First-principles data

| compound | symmetry | functional | result |
|---|---|---|---|
| Y4AsTe2S | P2/m | r2SCAN+rVV10 | ε″ (interband, 3 eV) 4.5; ε″ (interband, 5 eV) 8.9 |
| Ni₁₂Hf₃Sc | P4/mmm, no. 123 | DFT-r2SCAN | ε″ (interband, 0.5 eV) 2.6; ε″ (interband, 0.75 eV) 6.1; ε″ (interband, 1 eV) 14; ε″ (interband, 1.25 eV) 19; ε″ (interband, 1.5 eV) 33; ε″ (interband, 2 eV) 43 |
| AlGaAu | P4₂/mmc, no. 131 | DFT-r2SCAN | ε″ (interband, 3 eV) 14; ε″ (interband, 5 eV) 5.8 |
| Ru₄Hf₃Sb | R-3m, no. 166 | DFT-r2SCAN | ε″ (interband, 3 eV) 21; ε″ (interband, 5 eV) 15 |
| Au₃Ge₄ | C2/m, no. 12 | DFT-r2SCAN | ε″ (interband, 3 eV) 12; ε″ (interband, 5 eV) 5.9 |
| IrLa₂Si₂ | C2/m, no. 12 | DFT-r2SCAN | ε″ (interband, 3 eV) 14; ε″ (interband, 5 eV) 9.6 |
| Mo₂Si | I4/mcm, no. 140 | DFT-r2SCAN | ε″ (interband, 0.5 eV) 75; ε″ (interband, 0.75 eV) 43; ε″ (interband, 1 eV) 32; ε″ (interband, 1.25 eV) 32; ε″ (interband, 1.5 eV) 28; ε″ (interband, 2 eV) 29 |
| AlCuPd₆ | P4/mmm, no. 123 | DFT-r2SCAN | ε″ (interband, 3 eV) 9.7; ε″ (interband, 5 eV) 6.3 |
| europium hexaboride | Pm-3m, no. 221 | DFT-r2SCAN | ε″ (interband, 0.5 eV) 16; ε″ (interband, 0.75 eV) 20; ε″ (interband, 1 eV) 11; ε″ (interband, 1.25 eV) 6.3; ε″ (interband, 1.5 eV) 3.9; ε″ (interband, 2 eV) 2.3 |
| Pd₂Ca₂Sr | P4/mbm, no. 127 | DFT-r2SCAN | ε″ (interband, 0.5 eV) 62; ε″ (interband, 0.75 eV) 32; ε″ (interband, 1 eV) 36; ε″ (interband, 1.25 eV) 36; ε″ (interband, 1.5 eV) 22; ε″ (interband, 2 eV) 10 |
| ordered SrSn₁.₅Ge₀.₅ | Imm2, no. 44 | DFT-r2SCAN | ε″ (interband, 0.5 eV) 21; ε″ (interband, 0.75 eV) 37; ε″ (interband, 1 eV) 22; ε″ (interband, 1.25 eV) 14; ε″ (interband, 1.5 eV) 12; ε″ (interband, 2 eV) 14 |
| CrMnFeGe | F-43m | DFT-r2SCAN | ε″ (interband, 3 eV) 22; ε″ (interband, 5 eV) 8.8 |